The complex formed by an interstitial Ni atom and a substitutional Al atom in Si (charge 0, spin 1/2, about Cs symmetry, nucleus: Si with 4 Si at 2.36 Å, 5.88 Å from the atom with the most spin, mean of 2 alike) was studied in HSE06 hybrid DFT (remark: the isotropic part lacks core polarization), where its isotropic part of the ²⁹Si hyperfine tensor equals -11.1 MHz and its anisotropic ²⁹Si hyperfine constant b (A∥ = a + 2b) equals -2.04 MHz.